DFT results

We ran r2SCAN on SrCa2Mg2 [P4/mbm, No. 127] and found that its elastic shear modulus is 10.5 GPa, its modulus of elasticity is 27.0 GPa, its Poisson's ratio is 0.29, its volumetric mass density is 1.93 g/cc, its modulus of hydrostatic compression is 21.5 GPa and its elastic anisotropy (universal index) is 0.86.